Computed values

D022 vanadium trialuminide in I4/mmm, #139, +1.2% biaxial strain in the (001) plane by r2SCAN (remark: without LO-TO splitting) => top zone-centre optical mode 383 cm-1
high-temperature hexagonal cesium copper trichloride by PET-OMat-S (machine-learned potential) => formation energy per atom -1.27 eV per atom
antiperovskite InLa3N in Pm-3m, #221 by TPSS => calculated band-gap energy 0.00 eV
AgLaSeTe in P21/c, #14 by PBE => frequency of the lowest Γ-point optical mode (negative values denote imaginary frequencies) 40.05 cm-1